Calculated properties

* SrCaB<sub>2</sub>O<sub>5</sub> (#61): r²SCAN stiffness matrix element C<sub>11</sub> 110 GPa, stiffness matrix element C<sub>12</sub> 66.8 GPa, stiffness matrix element C<sub>13</sub> 32.7 GPa, stiffness matrix element C<sub>22</sub> 183 GPa, stiffness matrix element C<sub>23</sub> 57.7 GPa, stiffness matrix element C<sub>33</sub> 138 GPa
* HfZrC (#12): r²SCAN absolute value of eQV_zz/h at the zirconium nucleus 10.0 MHz, frequency of the uppermost Zr NQR line 2.84 MHz, EFG tensor eigenvalue V<sub>zz</sub> for C 0.22 ×10²¹ V/m², (V<sub>xx</sub> − V<sub>yy</sub>)/V<sub>zz</sub> at the C site 0.12
* Mg<sub>3</sub>AuIn (#12): r²SCAN density of states at the Fermi level with spin-orbit coupling 0.31 per eV per atom
* Mg<sub>3</sub>Cu<sub>8</sub>Sn (#160): r²SCAN perceptual lightness L* 86, CIE 1976 a* coordinate 0.00, CIE b* 3, chroma (C*<sub>ab</sub>) 3
* Fe<sub>15</sub>ZnAl<sub>4</sub> (#123): r²SCAN EFG tensor eigenvalue V<sub>zz</sub> for Zn 0.17 ×10²¹ V/m², (V<sub>xx</sub> − V<sub>yy</sub>)/V<sub>zz</sub> at the Zn site 0.00, absolute value of eQV_zz/h at the zinc nucleus 0.489 MHz, frequency of the uppermost Zn NQR line 0.147 MHz
* Ca<sub>2</sub>ScZn<sub>3</sub> (#65): r²SCAN (remark: metallic, and in good metals electrons carry most of the heat) K/μ 1.57, longitudinal sound velocity v<sub>L</sub> 4.68 km/s, S-wave velocity V<sub>S</sub> 2.75 km/s, Debye sound velocity v<sub>D</sub> 3.05 km/s, θ<sub>Debye</sub> 323 K, κ<sub>ph</sub>,min 0.72 W/mK
* NaGd<sub>2</sub>F<sub>7</sub> (#166): HSE computed E<sub>gap</sub> 8.90 eV
* CaMg<sub>3</sub>Cu<sub>8</sub> (#160): r²SCAN worst-axis ρ<sub>0λ</sub> 13.5 ×10⁻¹⁶ Ω m²
* Y<sub>3</sub>ZnAl<sub>2</sub> (#123): r²SCAN density of states at the Fermi energy 0.46 per eV per atom
* Sc<sub>3</sub>FeGa<sub>3</sub>Ge<sub>2</sub> (#189): r²SCAN absolute value of eQV_zz/h at the germanium nucleus 35.5 MHz, frequency of the uppermost Ge NQR line 5.91 MHz
* Cs2Th(BO3)2 (R-3m): r²SCAN m<sub>h</sub>* (ab plane) 2.1 m_e
* La4AlGe (F-43m): r²SCAN computed E<sub>gap</sub> 0.00 eV